Compound & Symmetry & Case & Functional & Remark & Result \\
\hline
Cd3In2Al & Cmmm & -3.6% biaxial strain in the (001) plane, other dimensions held & PET-MAD-S 1.6 (machine-learned potential) & - & E_strain 18.42 meV/atom; mean in-plane normal stress in the tension-positive convention -3.959 GPa \\
orthorhombic HgBrI & Cmc2_1, No. 36 & - & MACE-MPA-0+D3(BJ) (machine-learned potential) & - & volume per atom 35.7 Å3/atom \\
orthorhombic Ir3AgCu2Al2 & Pmmm, No. 47 & - & r2SCAN & - & volume per atom 13.5 Å3/atom \\
monoclinic La4SbP2S & P2/m, No. 10 & - & r²SCAN+SOC & - & density of states N(E) averaged over approximately E_F ± 0.2 eV 0.299 states/eV per atom \\
cubic Cs2NbI6 & Fm-3m, No. 225 & biaxially strained by +2.4% in the (110) plane & r2SCAN & - & E_strain 3.080 meV/atom; mean in-plane normal stress in the tension-positive convention 0.455 GPa \\
rhombohedral IrRhNi2Al4 & R-3m, No. 166 & - & LDA & - & formation energy per atom -0.85 eV atom⁻¹ \\
Fe2Pd3Ni3 & Pm & +0.75% biaxial strain in the (001) plane & AM05 & - & density of states N(E) averaged over approximately E_F ± 0.2 eV 1.064 states/eV per atom; near-E_F spin polarization -65.83 %; maximum spin magnetic moment on a single atom 2.812 μB \\
Ni6SiSb & P4/mmm & - & PBEsol & - & volume per atom 11.4 Å3/atom \\
tetragonal RbCdCl2Br & P4/mmm, No. 123 & uniaxially strained by +2% along [001] & r²SCAN+D3(BJ) & - & electron effective mass 0.25 m₀ \\
monoclinic Sn3Si2GeN8 & Cm, No. 8 & P = 10 GPa & DD-r²SCANH & - & computed smallest valence-to-conduction band gap at the same k-point 3.109 eV \\
tetragonal NbMo2SiN2 & P4mm, No. 99 & - & PET-OMat-S (machine-learned potential) & without LO-TO splitting & top zone-centre optical mode 561 cm^-1 \\
Cd3ZnS3Te & P3m1 & -1% uniaxial strain along [11-20] & PBEsol & - & volume per atom 25.4 Å3/atom \\